At the r²SCAN level, rock-salt aluminum arsenide (Fm3̄m) shows an enthalpy of formation of -0.3 eV/atom. When AlAs (zincblende, F-43m) is measured, the formation enthalpy is -116.3 kJ/mol (300 K).
At the HSE level, LiN3 (R-3m) shows a crystallographic density D_x of 1.815 g/cm^3, a nearest-neighbor distance averaged over all atoms of 1.442 Å, a cell parameter a of 3.296 Å, a c of 14.28 Å and a mean distance between the lithium site and the 6 closest atoms of 2.255 Å. Experimentally, LiN3 (C2/m) has a density of 1.83 g/cm³ (298 K).